PbGeO<sub>2</sub> [Cmc2<sub>1</sub>]; rev-vdW-DF2 (remark: doubtful); harmonic average of the effective mass of holes over crystal directions: 2.012 mₑ
HfPtS2Se2 [P3m1]; PBE+D3(BJ) (remark: doubtful: the gap is so narrow that the bands may be inverted); harmonic average of the effective mass of holes over crystal directions: 0.907 mₑ
Rb3CsCl3I [Pm-3m], +2% uniaxial strain along [110]; LDA; harmonic average of the effective mass of holes over crystal directions: 1.069 mₑ; E<sub>strain</sub>: 0.658 meV atom⁻¹; axial stress under uniaxial loading (tensile positive): 0.280 GPa
3C-SiC [F-43m], +3% biaxial strain in the (111) plane, other dimensions held; GFN1-xTB (tight binding); harmonic average of the effective mass of holes over crystal directions: 0.749 mₑ; E<sub>strain</sub>: 31.15 meV atom⁻¹; mean in-plane stress (negative in compression): 13.83 GPa [observed: unstrained SiC (3C, F-43m): hole mass 0.45 m_e]
BaSr2MgGe2O8 [P-3m1], -1.5% biaxial strain in the (0001) plane; GLLB-SC (remark: doubtful); harmonic average of the effective mass of holes over crystal directions: 2.078 mₑ
calcium plumbate [Pbam]; r²SCAN; harmonic average of the effective mass of holes over crystal directions: 1.818 mₑ
Ga2AlN3 [P63mc]; r²SCAN; harmonic average of the effective mass of holes over crystal directions: 0.618 mₑ
AlB3N4 [P3m1], -2% biaxial strain in the (11-20) plane; GFN1-xTB (tight binding) (remark: doubtful); harmonic average of the effective mass of holes over crystal directions: 2.494 mₑ